DFT results

compound & system & method & remark & max. recoil KE of any O slab atom [eV] & max. recoil KE of any Hf slab atom [eV] & max. recoil KE of any H slab atom [eV] & max. recoil KE of any F slab atom [eV] \\
\hline
hydroxylated monoclinic HfO2(001), with 7.6 bridging OH per nm², after adding 7.6 HF per nm² & one impact of a neutral 50 eV Ar atom, incident along the normal, aimed at a point 0.1 Å from the highest Hf atom, on a line that passes 0.70 Å from F at the top and 1.99 Å from H at the top, slab at 0 K & r²SCAN molecular dynamics & the total energy wasn't well conserved; one trajectory, not a mean & 4.64 & 5.29 & 0.80 & 21.16 \\